Computed values

The reaction O-H* + Hf(NO3)4 → O-Hf(NO3)3* + HNO3 on amorphous TiO2 surface bearing 4.1 OH groups per nm² (1.46 nm² cell, gas at 10 Pa) was studied in transition-state theory on r2SCAN+rVV10 (remark: this method missed its lab check on sticking probabilities; one patch of a glass that a learned potential made), where its Arrhenius parameter Ea for the rate constant from the adsorbed state at 250 °C equals 0.79 eV, its log10 of the pre-exponential factor for the reaction from the adsorbed state in s⁻¹ at 250 °C equals 13.5, its log10[k(250 °C)/s⁻¹] for the adsorbed precursor state reacting equals 5.9, its base-10 logarithm of the reverse rate coefficient in s⁻¹ at 250 °C equals 11.6 and its log10 of the reactive sticking coefficient at 250 °C equals -0.3. the gas-phase dissociative ionization e⁻ + Mo(PhEt)2 → Mo(PhEt)⁺ + PhEt + 2 e⁻ (PhEt: ethylbenzene) was studied in r2SCAN-D4//ωB97X-D3(BJ) (remark: not checked against measurements), where its thermodynamic threshold (T = 0 K) equals 9.33 eV. the gas-phase dissociative electron attachment e⁻ + GaMe(SiMe3) → GaMe + SiMe3⁻ was studied in CCSD(T)//ωB97X-D3(BJ) (remark: not checked against measurements), where its thermodynamic threshold (T = 0 K) equals 0.30 eV. a free-standing (001) slab of polar orthorhombic (Pca21) ZrO2 with 8 cation layers (polar axis c, with 2 H2O taken up on each face and 1 × (H⁺ taken off on the positive face and H⁺ added on the negative face) per 27 Å² cell) was studied in r2SCAN+rVV10 (remark: not checked against measurements), where its cation layer 7 effective coordination number (layers numbered from the +P face) equals 6.7 and its cation layer 8 effective coordination number (layers numbered from the +P face) equals 6.7. Within harmonic transition-state theory on RPBE//rev-vdW-DF2, the surface reaction SiCl2OC(CH3)(CHC(CH3)(O))(ads) → acac(ads) + SiCl2(ads) on CoSi2(111) with Si termination (acac: acetylacetonate) is found to have a 200 °C forward rate constant, log10(k/s⁻¹) of 12.2, a 300 °C forward rate constant, log10(k/s⁻¹) of 12.6, a 400 °C forward rate constant, log10(k/s⁻¹) of 13.0 and a 300 °C reverse rate constant per site at unit coverages, log10(k/s⁻¹) of 9.7. the Langmuir–Hinshelwood step AlH3Cl* + WO2Cl* → WHO2Cl* + AlH2Cl* on W(110) was studied in r2SCAN+rVV10//rev-vdW-DF2 (remark: this method puts whole depositions too far uphill), where its reaction energy for separately adsorbed reactants and products equals 0.32 eV. A missing Si atom in 4H-silicon carbide [No. 186] (in its lowest form at each charge) was studied in r²SCAN (remark: the spin is unsure; not checked against measurements), where its minimum principal component of the elastic dipole tensor for q = 0 (positive = expansive) equals 2.9 eV, its second-largest principal component of the elastic dipole tensor for charge state 0 (positive if the defect expands the lattice) equals 5.3 eV and its largest principal value of the elastic dipole tensor in charge state 0 (positive for lattice expansion) equals 6.1 eV. CH(ads) on Al3Sc(111), mixed Al–Sc termination (1.16 nm² cell) was studied in RPBE//rev-vdW-DF2 (remark: not checked against measurements; lies above a mixture of thinner and denser layers in rev-vdW-DF2), where its E_f per adsorbate at 5.2 nm⁻² (average, referenced to CH4(g) and H2(g)) equals 1.59 eV. the bcc Ta(110) / bcc Mo(110) junction (listed from the bottom up, strained by up to 2.4%, close-packed rows parallel) was studied in r2SCAN + Landauer transport (remark: this method missed its lab check; an idealized interface), where its Sharvin-corrected specific resistance equals 0.685 fΩ m², its mean reflection coefficient for electrons arriving from the bottom Ta layer equals 59.4 %, its average reflection probability R for electrons incident from the upper Mo side equals 36.9 % and its Landauer conductance per unit cross-sectional area equals 0.7038 ×10¹⁵ S/m². Within PBEsol ΔSCF on r2SCAN+rVV10 geometries, a C atom (bonded to 3 H and C; one of 3 alike) of intact adsorbed GaEt3 on β-Si3N4 (0001) facet functionalized with NH2 at 6.0/nm² and NH at 6.0/nm² (coverage 0.67 per nm²) (remark: not checked against measurements) is found to have a C 1s XPS chemical shift vs. C bonded to 3 H and one C in gaseous TEGa of -1.89 eV. Within r²SCAN, an H atom (of a hydroxyl; nearest O at 0.975 and 2.02 Å; its O has Ga at 1.88 Å (which has 4 O), Ga at 2.00 Å (5 O)) at interstitial H (charge -1; as a hydroxyl; nearest metals Ga at 2.4 Å, Ga at 2.6 Å, Ga at 2.6 Å, Ga at 2.8 Å and Zn at 2.8 Å) in Ga-Zn-O in the amorphous phase (Ga:Zn at. ratio 5:1) (remark: such values missed their lab check, which had only other elements; a learned potential made the glass; it may ionize in a larger cell; metals trap two of the electrons, and in HSE06 such forms are almost never as stable as charge +1; includes a lasting rearrangement of the glass) is found to have a ²H quadrupole coupling constant C_Q of 0.262 MHz and an asymmetry ηQ of the quadrupole coupling tensor of 0.08. Within HSE, Zn replacing Ga in gallium nitride (in its lowest form at each charge) (remark: not checked against measurements) is found to have a relaxation volume in charge state 0 of 2.2 Å3, a rate of change of formation energy with (001) in-plane biaxial tensile strain at charge 0 of -19 meV/%, a rate of change of the formation energy with uniaxial-stress tensile strain along [100], q = 0, lowest value over orientations of -35 meV/% and a dE_f/dε for uniaxial stress ∥ [100] (ε > 0 in tension, q = 0, max. over orientations) of 8 meV/%.